DFT-PBEsol gives tetragonal Ti$_4$MoIr$_5$ in P4/mmm, tetragonal a volume of 14.6 Å³ per atom.
PET-OMAD-S (machine-learned potential) gives tetragonal RuRh$_3$ in I4/mmm, tetragonal a volume of 13.4 Å³ per atom.
DFT-r2SCAN predicts that trigonal GaAl$_3$N$_2$P$_2$ in P3m1, trigonal has a volume of 15.3 Å³ per atom.
DFT-PBEsol predicts that orthorhombic HgCu$_2$SbS$_4$ in Fmm2, orthorhombic has a volume of 21.5 Å³ per atom.
rigid-ion Morse (force field) predicts that monoclinic Ca$_2$Ti$_3$O$_8$ in C2/m, monoclinic has a volume of 12.7 Å³ per atom.
PBE0 gives HfTiO4 in I41md a volume of 11.4 Å³ per atom.
DFT-PBEsol gives tetragonal Ti$_2$TaNi$_2$Al$_5$ in P4/mbm, tetragonal a volume of 14.5 Å³ per atom.
DFT-r2SCAN gives monoclinic Ta$_2$PtGe$_2$ in C2/m, monoclinic a volume of 16.5 Å³ per atom.
DFT-r2SCAN gives La2Rh3Ge in P63/mmc a volume of 19.0 Å³ per atom.
DFT-PBEsol gives AgTeF6 in Fm-3m a volume of 19.7 Å³ per atom.
PET-OMat-S (machine-learned potential) predicts that orthorhombic CdZn$_4$Se$_3$Te$_2$ in Imm2, orthorhombic has a volume of 27.1 Å³ per atom.
DFT-r2SCAN gives TiSbTe in Immm a volume of 23.4 Å³ per atom.